DFT results

We ran r2SCAN meta-GGA on C at the (11-24)[1-100] symmetric tilt boundary in hexagonal close-packed Ru (interstitial site, solute coverage 3.1 atoms/nm²) and found that its shortest C-Ru distance is 1.95 Å, its Bader charge of the C solute is -0.76 e and its expansion normal to the boundary, relative to the clean one is 0.13 Å.